Formula  Case  Functional  Remark  Position of the vertical 0 → -1 level above the top of the valence band of Al0.25Ga0.75N [eV]  Relaxation energy after the vertical transition from charge 0 to -1 [eV]  Position of the vertical -1 → 0 level above the top of the valence band of Al0.25Ga0.75N [eV]  Relaxation energy after the vertical transition from charge -1 to 0 [eV]  ΔQ = (Σ mi ΔR_i²)^½ between charge states 0 and -1 [amu^½ Å]
N vacancy near the Si3N4/polar-Al0.25Ga0.75N interfaces  Si3N4/Al0.25Ga0.75N interface #2 (N-polar, (000-1)), 1.8 Å on the amorphous Si3N4 side, bonded to 3 Si  DFT-HSE06  one site in one model; a metastable level; the carrier is trapped on other atoms nearby; this method missed its lab check  2.79  0.99  1.07  0.72  1.7